Calculated properties

BLYP predicts that La<sub>4</sub>Cu<sub>2</sub>O(100) in No. 139 (12.3 Å slab) (remark: doubtful: it includes the strain energy of another functional's geometry) has an E<sub>surf</sub> of 0.8 J m⁻².
HSE06 gives a neutral Rh-on-Pt antisite in MoRh4Pt4 in I4/mmm (27-atom cell, from the pure elements) (remark: doubtful: it includes the strain energy of another functional's geometry) a defect formation energy of 0.0 eV.